Simulation summary

Calculations on an O atom (neighbours Ga at 1.86 Å (which has 4 O), Zn at 1.93 Å (4 O), In at 2.11 Å (5 O)) in amorphous InGaZnO₄ (defect-free, quenched sample 8, 1 eV broadening, energy scale calibrated to ZnO's measured peak) with r2SCAN with a full core hole (remark: not checked against measurements; a learned potential made the glass) yield a maximum cross-section σ_max of the 1st of 3 O K-edge absorption peaks of 0.80 Mb, a peak absorption cross section at the oxygen K edge (2nd peak out of 3) of 0.88 Mb and an O K-edge XANES peak cross-section (peak 3 of 3) of 0.55 Mb.